First-principles data

- Mn at the Σ9 (221)[1-10] symmetric tilt grain boundary in bcc Mo, substituting for Mo, 3.36 solute atoms per nm²: PBEsol (remark: the functionals differ on the solute's moment) magnetic moment of the Mn solute 0.00 μB